Computed values

Crystal & Space group & Functional & Result \\
\hline
LiMo$_{3}$Te$_{3}$ & P6$_{3}$/m & DFT (r2SCAN) & average volume per atom 24 Å3/atom \\
Cl$_{3}$Pd & C2 & r2SCAN+rVV10 & heat of formation -0.6 eV atom⁻¹ \\
AlCrNiO$_{4}$ & P2/c & r2SCAN+U & bulk modulus B 221 GPa \\
BaBi$_{2}$ClO$_{4}$ & P4/mmm & r2SCAN+rVV10 & heat of formation -1.7 eV atom⁻¹ \\
NaYS2 & C2/m & DFT (r2SCAN) & shear modulus G 38 GPa; E 92 GPa \\
CaCrCsF$_{6}$ & F$\bar{4}$3m & DFT (r2SCAN) & heat of formation -3.5 eV atom⁻¹ \\
KO$_{3}$ & Cmcm & DFT (r2SCAN) & calculated min. direct gap 1.79 eV \\
Se$_{5}$SnTh$_{2}$ & Amm2 & r2SCAN+rVV10 & average volume per atom 27 Å3/atom \\
Hf$_{6}$Rh$_{16}$Si$_{7}$ & Fm$\bar{3}$m & PBEsol, harmonic & lowest zone-centre optic phonon wavenumber calculated with PBEsol (negative when imaginary) 52 cm⁻¹; GGA-PBEsol frequency of the top Gamma-point phonon excluding the LO shift 392 cm⁻¹; PBEsol-calculated frequency of the lowest-lying cell-doubling phonon (negative for an unstable mode) 59 cm⁻¹; GGA-PBEsol frequency of the leading phonon instability (negative, 0 if absent) 0 cm⁻¹; ω$_{max}$ (PBEsol phonons) 393 cm⁻¹; mean vibrational frequency calculated with the PBEsol functional 187 cm⁻¹ \\
ordered W$_{0.5}$Mo$_{0.5}$S$_{2}$ & Pm & r2SCAN+rVV10 & ρ$_{calc}$ 6.25 g cm⁻³; cohesive energy of the solid 5.41 eV atom⁻¹ \\
K$_{2}$LaO$_{7}$Ta$_{2}$ & I4/mmm & DFT (r2SCAN) & magnetic moment per atom 0.0 μ_B/atom \\
Nb3Co3Sb4 & I-43d & r2SCAN+rVV10 & ρ$_{calc}$ 9.13 g cm⁻³; energy relative to the most stable decomposition products 234 meV per atom; cohesive energy of the solid 4.78 eV atom⁻¹ \\